{"compound": "Sn2Zn3O7", "space_group": "Cmc21, no. 36", "method": "DFT (r2SCAN)", "gap slope with pressure [meV/GPa]": 36.7, "computed gap slope with log volume [eV]": -6.74, "computed least direct gap slope with log volume [eV]": -6.74, "hydrostatic bulk modulus [GPa]": 184}
{"compound": "HfRaS3", "space_group": "Pm-3m, no. 221", "method": "r2SCAN+rVV10", "gap slope with pressure [meV/GPa]": -19.3, "computed gap slope with log volume [eV]": 1.61, "computed least direct gap slope with log volume [eV]": 2.50, "hydrostatic bulk modulus [GPa]": 83.4}
{"compound": "GaMg3Ba4", "space_group": "P4/mmm, no. 123", "method": "DFT (r2SCAN)", "width of hyperbolic range [eV]": 0.00, "mean interband ε2 from 800 to 2500 nm": 27}
{"compound": "CrCsO3F", "space_group": "Cc, no. 9", "method": "hybrid DFT (HSE06)", "computed band gap [eV]": 4.44}